DFT results

amorphous InGaZnO4, O atom (bonded to 1 In, 1 Ga and 1 Zn; 3.47 Å from the defect) at interstitial H (charge -1; as a hydroxyl; nearest metals Zn at 2.4 Å, Zn at 2.6 Å, In at 2.8 Å, In at 2.8 Å and In at 2.9 Å) by HSE06 on r2SCAN geometries (remark: such values missed their lab check; a learned potential made the glass; it may ionize in a larger cell; metals trap two of the electrons, and in HSE06 such forms are almost never as stable as charge +1) → ¹⁷O quadrupolar coupling constant C_Q 5.41 MHz